Computed values

When tetragonal Al3Cu7Ru2 [I-4m2] (under biaxial strain of +2% in the (001) plane) is calculated with r2SCAN, the density of states within about 0.4 eV of the Fermi level is 0.390 states/eV per atom, the spin polarisation near the Fermi level is -9.03 %, the largest spin moment on one atom is 0.715 μB, the energy relative to the unstrained cell is 2.001 meV/atom and the mean in-plane stress, positive in tension is 1.273 GPa.

We ran r2SCAN+D3(BJ)-ATM+SOC on trigonal Sn2Ta2S7Se [P3m1] (under an applied pressure of 0.5 GPa) and found that its density of states within about 0.4 eV of the Fermi level is 0.304 states/eV per atom.

We ran LDA on Fe10CoPd [C2/m] (+2% uniaxial strain along [010]) and found that its density of states within about 0.4 eV of the Fermi level is 0.854 states/eV per atom, its spin polarisation near the Fermi level is -24.00 % and its largest spin moment on one atom is 2.712 μB.

When triclinic C10Br22 [P-1] (under biaxial strain of -1.6% in the (100) plane) is calculated with r2SCAN, the density of states within about 0.4 eV of the Fermi level is 0.162 states/eV per atom.

When cubic In4Cu4La3 [I-43m] is calculated with OFR2, the density of states within about 0.4 eV of the Fermi level is 0.511 states/eV per atom.

When cubic HgCdSe2 [Fd-3m] is calculated with TM, the density of states within about 0.4 eV of the Fermi level is 0.389 states/eV per atom.

We ran PBEsol on orthorhombic FePdSrAs2 [F222] (uniaxial strain ∥ [001]: +1.6%) and found that its density of states within about 0.4 eV of the Fermi level is 0.583 states/eV per atom, its largest spin moment on one atom is 2.261 μB, its energy relative to the unstrained cell is 0.199 meV/atom and its uniaxial stress, positive in tension is 0.404 GPa.

When orthorhombic Ni7Co2Mn3 [Pmmm] is calculated with LDA, the density of states within about 0.4 eV of the Fermi level is 1.371 states/eV per atom, the spin polarisation near the Fermi level is 19.66 % and the largest spin moment on one atom is 2.593 μB.

We ran LDA on orthorhombic NiHf2Si3 [Fmmm] and found that its density of states within about 0.4 eV of the Fermi level is 0.265 states/eV per atom.

When cubic Pb7Ir3 [Im-3m] (at the lattice parameters of Ir3Sn7) is calculated with MS2, the density of states within about 0.4 eV of the Fermi level is 0.437 states/eV per atom.

When monoclinic Mn2CP2O2 [C2/m] is calculated with rev-vdW-DF2, the density of states within about 0.4 eV of the Fermi level is 0.429 states/eV per atom and the largest spin moment on one atom is 3.246 μB.

When monoclinic Zn2Cu9 [C2/m] is calculated with r2SCAN+rVV10, the density of states within about 0.4 eV of the Fermi level is 0.281 states/eV per atom.

When monoclinic PtVSe2Te2 [Cm] (ferromagnetic alignment) is calculated with TM, the density of states within about 0.4 eV of the Fermi level is 0.428 states/eV per atom, the spin polarisation near the Fermi level is 35.88 % and the largest spin moment on one atom is 1.174 μB.

When C10H8Cl2AgI2N2 [P-1] (-2.4% biaxial strain in the (001) plane) is calculated with r2SCAN+D3(BJ)-ATM, the density of states within about 0.4 eV of the Fermi level is 0.109 states/eV per atom, the energy relative to the unstrained cell is 1.256 meV/atom and the mean in-plane stress, positive in tension is -0.664 GPa.

We ran r2SCAN on orthorhombic Rh5Ru5Cr2 [Pmmm] and found that its density of states within about 0.4 eV of the Fermi level is 1.104 states/eV per atom.

We ran HSE06 on tetragonal AlCoRhMn [P4_2/mmc] and found that its density of states within about 0.4 eV of the Fermi level is 0.402 states/eV per atom, its spin polarisation near the Fermi level is -42.85 % and its largest spin moment on one atom is 3.935 μB.